Simulation summary

Q: What does DFT (r2SCAN) give for Mo$_3$Mn$_3$C in Fd-3m, #227?
A: The magnetic moment per atom is 0.41 μB per atom.

Task: estimate the DFT (r2SCAN) result for MgPd$_2$Si in Fm-3m, #225.
Answer: magnetic moment per atom 0.00 μB per atom

Task: estimate the HSEsol result for BeZnGe$_2$Sb$_4$ in I-42m, #121.
Answer: magnetic moment per atom 0.00 μB per atom

Task: estimate the DFT (r2SCAN) result for gold(III) phosphate (AuPO$_4$) in C2/c, #15.
Answer: magnetic moment per atom 0.00 μB per atom

Task: estimate the r²SCAN+rVV10 result for BaPd$_2$Bi in Pmmn, #59.
Answer: magnetic moment per atom 0.00 μB per atom

Task: estimate the DFT (r2SCAN) result for HoFeCoGe2 in I-4m2 (remark: 4f moments left out).
Answer: magnetic moment per atom 0.86 μB per atom

Task: estimate the r²SCAN+rVV10 result for Sc$_5$Sb$_4$S in R-3m, #166.
Answer: magnetic moment per atom 0.00 μB per atom

Q: What does hybrid DFT (HSE06) give for Mg$_2$TeO$_5$ in Cmcm, #63?
A: The magnetic moment per atom is 0.00 μB per atom.

Task: estimate the DFT (r2SCAN) result for TiNbRe$_2$ in Fm-3m, #225.
Answer: magnetic moment per atom 0.00 μB per atom

Q: What does DFT (r2SCAN) give for Sr$_3$NpO$_6$ in R-3, #148 (remark: the magnetic order is undecided)?
A: The magnetic moment per atom is 0.00 μB per atom.

Task: estimate the hybrid DFT (HSE06) result for K2MnF6 in P63mc (remark: the magnetic order is undecided).
Answer: magnetic moment per atom 0.33 μB per atom

Q: What does DFT (r2SCAN) give for CaB4 in Pnma?
A: The magnetic moment per atom is 0.00 μB per atom.

Q: What does hybrid DFT (HSE06) give for ordered MgSe$_{0.2}$S$_{0.8}$ in I4/mmm, #139?
A: The magnetic moment per atom is 0.00 μB per atom.

Task: estimate the DFT (r2SCAN) result for Bi$_2$Ta$_3$S$_6$ in P6$_3$/mcm, #193.
Answer: magnetic moment per atom 0.00 μB per atom

Q: What does r²SCAN+D4 give for TiMo$_5$ in C2/m, #12?
A: The magnetic moment per atom is 0.00 μB per atom.

Task: estimate the DFT (r2SCAN) result for Na$_4$HgIn$_3$ in P-4m2, #115.
Answer: magnetic moment per atom 0.00 μB per atom

Task: estimate the DFT (r2SCAN) result for TiSn(BO3)2 in R-3.
Answer: magnetic moment per atom 0.00 μB per atom

Q: What does DFT (r2SCAN) give for Y$_4$GeTe$_3$ in Cmmm, #65?
A: The magnetic moment per atom is 0.00 μB per atom.

Task: estimate the DFT (r2SCAN) result for LiSrAg$_2$ in P6$_3$/mmc, #194.
Answer: magnetic moment per atom 0.00 μB per atom

Q: What does DFT (r2SCAN) give for NaTbSe$_2$ in R-3m, #166 (remark: 4f moments left out)?
A: The magnetic moment per atom is 0.00 μB per atom.

Task: estimate the r²SCAN+rVV10 result for CdAl$_4$As$_4$Se in Cm, #8.
Answer: magnetic moment per atom 0.00 μB per atom

Task: estimate the DFT (r2SCAN) result for LaPr$_3$Ga$_4$O$_{12}$ in Pm, #6 (remark: 4f moments left out).
Answer: magnetic moment per atom 0.00 μB per atom

Task: estimate the DFT (r2SCAN) result for normal spinel magnesium aluminate.
Answer: magnetic moment per atom 0.00 μB per atom

Task: estimate the DFT (r2SCAN) result for orthorhombic distrontium silicide.
Answer: magnetic moment per atom 0.00 μB per atom